Crystal, Case, Functional, Remark, Minimum Si–N bond length [Å], Longest Si–N bond length [Å], Si–S bond length to the adsorbate [Å]
NH₂/NH-terminated β-Si₃N₄(101̄0) with 4.5 NH₂ nm⁻² and 4.5 NH nm⁻², "surface Si atom (bonded to 3 N, and to S of the adsorbate; 1.7 Å below the adsorbate-free surface's top heavy atom) beside the adsorbed product of the step NH2* + H2S → SH* + NH3, adsorbed at a surface density of 0.76 × 10¹⁴ per cm²", r²SCAN+rVV10, the product may have lower forms, 1.73, 1.74, 2.15